HSE06 hybrid DFT gives Pb₂AlNbO₆ (Fm3̄m) an effective mass of electrons of 0.58 m0.

HSE06+D3(BJ) predicts that CdAsSe₃ (R3̄) has an effective mass of electrons of 0.20 m0.

r2SCAN meta-GGA predicts that ordered Sn₀.₁Ge₀.₃Si₀.₆ (I4̄m2) has an effective mass of electrons of 0.27 m0.

DFT (PBEsol) gives Zn₃PCl₃ (Pm) an effective mass of electrons of 0.27 m0.

r2SCAN meta-GGA gives Mg2Al3InSe8 (R-3m) an effective mass of electrons of 0.30 m0.

mTASK predicts that LiScRhAs (F-43m) has an effective mass of electrons of 0.37 m0.

mBEEF predicts that Cd₂Be₂S₃Se (Amm2) has an effective mass of electrons of 0.26 m0.

DFT (PBEsol) gives ZnAlAsS (R3m) an effective mass of electrons of 0.16 m0.

DFT (PBEsol) gives Mg₂Sb₂SeS₃I₂ (Cm) an effective mass of electrons of 0.32 m0.

DFT-LDA gives ordered Sr₀.₅Ca₀.₅O (Pnma) an effective mass of electrons of 0.40 m0.

r2SCAN+rVV10 gives Cs₃Cd₂Cl₇ (I4/mmm) an effective mass of electrons of 0.45 m0.

DFT (PBEsol) gives YSc₂In₃Te₄S₂ (C2) an effective mass of electrons of 0.96 m0.

r2SCAN meta-GGA gives Mg2ScAl3O8 (Cm) an effective mass of electrons of 1.32 m0.

optB86b-vdW gives Ba₄AsBr₂Cl₃ (Imm2) an effective mass of electrons of 0.50 m0.

DFT (PBEsol) gives CsLaSeTe (R3m) an effective mass of electrons of 0.54 m0.

r2SCAN meta-GGA predicts that RbAgAu2Se2 (C2/m) has an effective mass of electrons of 0.36 m0.